DFT results

DFT-r2SCAN gives Y₃Mg₃AgZn₂ (P6̄2m, no. 189) a first-neighbor distance r(Mg–Ag) of 2.80 Å, a first-neighbor distance r(Mg–Zn) of 2.91 Å and a first-neighbor distance r(Y–Zn) of 3.08 Å.